Calculated properties

- (CH3)3CNH2* fragmentation step giving CH3C(CH3)CH3* + NH2* on a HfN(100) slab with an Hf/N mixed termination: RPBE//rev-vdW-DF2 transition-state energy relative to the adsorbed reactant 1.32 eV, Ea,app (from the gas-phase reactant) 1.03 eV
- CaCuSn in Imm2, r2SCAN structure, axes a < c < b: LAK average carrier speed at the Fermi level 5.62 ×10⁵ m/s
- aqueous dissociation ([Hg(C2H8N2)(H2O)3]^2+ = [Hg(C2H8N2)(OH)(H2O)]^+ + H2O + H^+), ligand, in any protonation state: ethylenediamine: ωB97M-V/SMD//B3LYP-D4 with no outer waters and a literature proton hydration energy (remark: this method missed its lab check; the method's mean absolute error on like measurements is 4.1 log units) acid dissociation constant (pKa) at 25 °C -0.3, standard Gibbs free energy change for the reaction at 25 °C -1.5 kJ mol⁻¹
- wet-chemical oxidation of the Ge-Ge bond in the germanium model cluster GeH(GeH3)(OH)-GeH3 by aqueous H2O2 containing F⁻, 3 further explicit waters, etchant at 1 mol/L, its parts already together, one-step oxidation: ωB97M-V/SMD//B3LYP-D4 (remark: this method missed its lab check) electronic energy of the reactant complex relative to the isolated reactants -38.8 kJ mol⁻¹, electronic energy of the transition state relative to the separated reactants (2 Ge-O bonds form, Ge-Ge breaks, O-O breaks and 3 H transfers) 96.2 kJ/mol, E_elec(PC) rel. to isolated reactants -414.2 kJ mol⁻¹